Compound & Symmetry & Case & Theory & Remark & Enthalpy of formation [eV atom⁻¹] \\
\hline
Na8Ba2Bi3Sb & Pm & - & PBEsol & - & -0.56 \\
Sc2Rh4PbAl & P4/mmm & - & HSE06 & - & -1.09 \\
AlB2N2P & Imm2, #44 & - & r2SCAN & - & -0.63 \\
Al3As5BGa & R3m, #160 & R3m ordering, 21% unlike pairs & HSE06 & - & -0.36 \\
Cu4Pd3Rh & I4/mmm, #139 & - & MACE-MPA-0 (machine-learned potential) & - & -0.04 \\
Fe4PdAl5 & P4/mmm & - & MACE-MPA-0 (machine-learned potential) & - & -0.45 \\
Br6GeSbTl & P312, #149 & - & LDA & doubtful: it includes the strain energy of another functional's geometry & -0.86 \\
Co6NiTa2Ti2 & P3m1 & - & r2SCAN+rVV10 & - & -0.06 \\